* baddeleyite-type HfO2, La_Hf–W_Hf complex, charge +2, spin 1/2, about C1 symmetry, nucleus: O with 1 O at 2.09 Å and 4 Hf at 2.19 to 2.56 Å, with the most spin: r2SCAN on HSE06 geometries (remark: in a test radical the isotropic part was over 25% off the all-electron value) ¹⁷O Fermi contact term -95.0 MHz, uniaxial hyperfine constant b of the oxygen-17 nucleus (A∥ = a + 2b) -77.2 MHz
* theta-Al2O3 (C2/m), N on O's site next to Si on Al's site, charge +1, spin 1/2, on the Al site with 4 O at a mean 1.77 Å and the O site with 3 Al at a mean 1.79 Å, about C1 symmetry, nucleus: O with 3 Al at 1.76 to 1.86 Å, 2.89 Å from the atom with the most spin: HSE ¹⁷O Fermi contact term -2.89 MHz, uniaxial hyperfine constant b of the oxygen-17 nucleus (A∥ = a + 2b) -3.93 MHz, eQV_zz/h at the ¹⁷O nucleus 3.67 MHz, EFG asymmetry parameter η 0.35, atomic spin population (Voronoi partitioning) 0.021 electrons, atomic s spin population ρs (PAW sphere) 0.001 electrons
* monoclinic ZrO2, Ca_Zr–V_O complex, charge +1, spin 1/2, on the O site with 3 Zr at a mean 2.09 Å, about C1 symmetry, nucleus: O with 4 Zr at 2.15 to 2.27 Å, 2.73 Å from the atom with the most spin: r2SCAN on HSE06 geometries (remark: this charge is never the stable one; in a test radical the isotropic part was over 25% off the all-electron value) ¹⁷O Fermi contact term -4.30 MHz, uniaxial hyperfine constant b of the oxygen-17 nucleus (A∥ = a + 2b) -4.13 MHz